Computed values

Compound & Space group & System & lab value & Functional & Remark & Result \\
\hline
rhombohedral Mg$_3$CdS$_2$Te$_2$ & R3m & - & - & DFT-r2SCAN & - & hole effective mass (harmonic mean over directions) 0.375 m₀ \\
Sr2ZnPAs & Cmc21 & - & - & DFT-HSE06 & - & calculated band gap 1.3 eV \\
monoclinic Mo$_3$Se$_2$S$_2$ & C2/m & - & - & DFT-r2SCAN & - & formation energy from the elements -0.6 eV atom⁻¹ \\
hexagonal AgSrAs & P6$_3$/mmc & - & - & PET-MAD-S 1.6 (machine-learned potential) & - & bulk modulus B$_0$ 52 GPa \\
trigonal Cd$_2$PbSeTe$_2$ & P3m1 & - & - & SevenNet-0 (machine-learned potential) & without LO-TO splitting & highest Γ-point phonon frequency 146 cm^-1 \\
3C-metallic silver & - & - & bulk modulus 100 GPa (fcc) & SevenNet-l3i5 (machine-learned potential) & - & bulk modulus B$_0$ 93 GPa \\
tetragonal PtCo$_2$Fe$_4$Mn & I4/mmm & - & - & DFT-HSE06 & - & DOS near E$_F$ (about ±0.2 eV) 0.325 states/eV per atom; spin polarization near E$_F$ -24.40 %; maximum atom-resolved spin moment 3.501 μB \\
tellurite (tellurium(IV) oxide) & - & -4.5% (001) biaxial strain, out-of-plane dimension fixed & - & AK13 & - & effective mass of electrons 0.55 m₀ \\
cubic aluminium nitride (AlN) & F-43m & - & band gap 5.34 eV (zincblende) & DD-PBE0 & - & calculated band gap 5.0 eV \\
η-Sn$_4$Au & Ccce & +3.6% axial strain along [100] at fixed cross-section & - & DFT-r2SCAN & - & DOS near E$_F$ (about ±0.2 eV) 0.446 states/eV per atom; uniaxial stress (+ tensile, − compressive) 2.762 GPa \\
In2NbVO8 & P2 & - & - & DFT (LDA) & - & effective mass of electrons 2.12 m₀ \\
Pb3Sn3Se4Te2 & C2/m & - & - & DFT-r2SCAN & - & a 13.94 Å; b lattice parameter 6.224 Å; c 8.803 Å; crystal density 7.109 g/cm³; average nearest-neighbour interatomic distance 3.070 Å; β (conventional cell) 108.7 ° \\
trigonal AuPt$_2$Sr$_6$ & P-31m & - & - & DFT-PBEsol & - & formation energy from the elements -0.6 eV atom⁻¹ \\
trigonal NiMnSe$_2$O$_8$ & P-3m1 & - & - & HSE12s & not the ground state & effective mass of electrons 0.41 m₀ \\
triclinic ZrS$_2$I$_2$ & P-1 & (001) in-plane biaxial strain of +0.5% & - & ωB97X & - & calculated band gap 6.8 eV \\
BeSe2 & C2/m & at 2 GPa & - & DFT-HSE06 & doubtful & calculated band gap 0.0 eV \\